Calculated properties

With r²SCAN+rVV10, we obtain for the reaction AsH3(g) + Cl* → AsH2* + HCl(g) (exchange with a surface group; the molecule's H atom bonds to the surface group's Cl atom, and the rest of the molecule stays on the surface) at a surface Al atom on otherwise clean AlAs(110) (a neighbouring As bears H, 1.36 nm² cell) (remark: the saddle may be that of another motion) a zero-point correction to the activation barrier (from the adsorbed state) of -0.04 eV and a zero-point correction to the transition-state energy (relative to the separated reactants) of 0.02 eV.
With r²SCAN+rVV10, we obtain for polar orthorhombic (Pca21) ZrO2 with Mg on 3.12% of the cation sites, compensating vacancies on 1.56% of the O sites and uncompensated vacancies on 3.12% of the O sites (stress-free, one quasi-random Zr31MgO61 cell, uniform polarization reversal through the tetragonal structure) (remark: this method missed its lab check; real films switch at far lower fields) an intrinsic coercive field from the path's steepest slope (forward) of 7.2 MV/cm and an intrinsic coercive field from the path's steepest slope (backward) of 7.0 MV/cm.
With ωB97M-V/C-PCM//B3LYP-D4, we obtain for Si nitride Si-N bond cleavage by OH⁻ (SiF3-N(SiH3)2 cluster, aqueous phase) (no additional explicit H2O molecules, 1 mol/L etchant, associative route) (remark: this method missed its lab check; no saddle was found, so a constrained structure stands in for it; with so few waters the separated reactants lie too high, so the etchant seems too reactive) a Gibbs energy of the first transition state relative to the separated reactants (Si-O forms, 25 °C) of 23.4 kJ/mol.
With LAK on r²SCAN geometries, we obtain for 4H-SiC (space group P6₃mc) with 1.56% of the C atoms replaced by O (7.6×10²⁰ cm⁻³) (neutral impurity under periodic boundary conditions, cubic-like (k) site surrounded by 4 Si, site-symmetry group m (Cs), cell held at the undoped r2SCAN lattice, without spin-orbit coupling) (remark: not checked against measurements; another form is close in energy, and other methods may prefer it) a shift of the valence band edge on doping (aligned at the host's cores) of -0.042 eV, a spectral weight kept by the valence band edge of 94 %, a share of the valence band edge on O of 0.7 %, a shift of the conduction band edge on doping (aligned at the host's cores) of 0.014 eV, a spectral weight kept by the conduction band edge of 76 % and a share of the conduction band edge on O of 0.2 %.
Calculations on Pd at a substitutional site in cubic diamond (carbon) (M_tot = 1 μ_B at q = +1, M_tot = 2 μ_B at q = 0) with HSE06 (remark: the spin is unsure) yield a mass-weighted displacement ΔQ between the charge states (+1/0) of 1.41 amu^½ Å and a largest displacement of an atom between the charge states (+1/0) of 0.11 Å.
Calculations on grain boundary diffusion of Mn along the Σ5 (210)[001] symmetric tilt grain boundary in fcc Rh with r²SCAN (remark: this method missed its lab check) yield a migration barrier of the pair of substitutional Mn and a vacancy on Rh sites (along [001]) of 1.28 eV, a migration barrier of the pair of substitutional Mn and a vacancy on Rh sites (along [1-20]) of 1.53 eV, a migration barrier of the Mn interstitial or interstitialcy (along [001]) of 1.00 eV and a migration barrier of the Mn interstitial or interstitialcy (along [1-20]) of 1.34 eV.
Calculations on an ordered monolayer of the alcohol C8H18O (R-OH → RO* + H*, R = octyl, H* on a surface anion) on bare β-Ga2O3(010) (2.91 molecules per nm², 2 per cell) with r²SCAN+rVV10 on rev-vdW-DF2 geometries (remark: not checked against measurements; the uncoated surface has a lower, rebuilt form; includes a rearrangement of the surface) yield a reaction energy per molecule (from the uncoated surface and the gas, negative if favourable) of -2.68 eV.
With r²SCAN, we obtain for one additional F atom incorporated in an amorphous Al60Ti40 matrix (ensemble average over cells) (remark: not checked against measurements; the chain of hops may not join up in DFT; a learned potential made the glass) a zero-point correction to the activation energy of permeation (from F2 gas) of 0.00 eV and a zero-point correction to the activation energy of diffusion of -0.03 eV.